Simulation summary

silica [No. 92] (low cristobalite, [001] uniaxial tensile loading, transverse and shear stresses relaxed) was studied in RPBE (remark: not checked against measurements; in r2SCAN an instability sets in before the peak), where its critical engineering strain εc at peak tensile stress equals 43.8 %.
Within PBEsol, silver [No. 225] (under uniaxial tension along [100], all other stress components relaxed) (remark: not checked against measurements; in r2SCAN an instability sets in before the peak) is found to have a critical engineering strain εc at peak tensile stress of 35 %.
Ni2Al3 [No. 164] (D5₁₃ structure, uniaxial tension along [0001], all other stress components relaxed) was studied in PBEsol (remark: not checked against measurements), where its critical engineering strain εc at peak tensile stress equals 20 %.
zinc sulfide [No. 216] (under uniaxial tension along [100], all other stress components relaxed) was studied in PBEsol (remark: not checked against measurements; in r2SCAN an instability sets in before the peak), where its critical engineering strain εc at peak tensile stress equals 47.5 %.
lithium fluoride [No. 225] (under uniaxial tension along [100], all other stress components relaxed) was studied in PBEsol (remark: not checked against measurements; in r2SCAN an instability sets in before the peak), where its critical engineering strain εc at peak tensile stress equals 17.5 %.
Within RPBE, Ag3Sn [Pmmn] (D0a structure, axes b < c < a, in tension along [100], other stresses relaxed) (remark: not checked against measurements) is found to have a critical engineering strain εc at peak tensile stress of 9.4 %.